{"compound": "gas-phase reaction Se(NHMe)2 → Se(NHMe) + NHMe", "method": "a collision-limit estimate on CCSD(T)//PBE0-D3(BJ)", "remark": "not checked against measurements", "log10 of the upper-bound first-order rate constant (s⁻¹) in the high-pressure limit at 200 °C": -3.8, "log10 of the upper-bound first-order rate constant (s⁻¹) in the high-pressure limit at 300 °C": 0.3, "log10 of the upper-bound first-order rate constant (s⁻¹) in the high-pressure limit at 400 °C": 3.1}
{"compound": "gas-phase reaction Al(NMe2) → Al + NMe2", "method": "a collision-limit estimate on PBE0-D3(BJ)", "remark": "not checked against measurements", "log10 of the upper-bound first-order rate constant (s⁻¹) in the high-pressure limit at 200 °C": -21.8, "log10 of the upper-bound first-order rate constant (s⁻¹) in the high-pressure limit at 300 °C": -15.0, "log10 of the upper-bound first-order rate constant (s⁻¹) in the high-pressure limit at 400 °C": -10.3}